- TiCrC2 in R-3m, no. 166, Mo-on-Cr substitution, site fraction 1/7: DFT (r2SCAN) ΔE_sub -0.51 eV